reconstructed OH-terminated amorphous InGaZnO4 surface with 0.9 HF/nm² added, recoil ejection of F from the surface, T = 0 K, cell area A = 1.16 nm², E_recoil = 5.699 eV, outward and ⊥ surface, F bound to 1 surface Ga, height −0.22 Å relative to the topmost atom, single trajectory; r2SCAN molecular dynamics (remark: the fragment may still share charge with the slab where its flight was stopped; a learned potential made the glass); normal kinetic energy of the F atom at 7.27 fs 4.84 eV; normal kinetic energy of the F atom at 15.44 fs 3.62 eV; normal kinetic energy of the F atom at 24.42 fs 2.68 eV; normal kinetic energy of the F atom at 33.42 fs 2.11 eV; normal kinetic energy of the F atom at 45.42 fs 1.73 eV; normal kinetic energy of the F atom at 57.42 fs 1.52 eV